LDA run on BaPbSn2O6 in P4/mmm finished: computed band gap = 1.02 eV